Computed values

Crystal & Symmetry & Theory & Result \\
\hline
monoclinic CoPt$_{5}$ & #12 & r²SCAN & Co 3d orbital occupancy per atom 7.5; cobalt 3d band centre (filled states only, Fermi level at zero) -2.78 eV; platinum 5d band centre (filled states only, Fermi level at zero) -3.51 eV \\
rhombohedral La$_{6}$IO$_{12}$ & #148 & r²SCAN & O 2p orbital occupancy per atom 4.8; oxygen 2p band centre (filled states only, valence band top at zero) -2.99 eV \\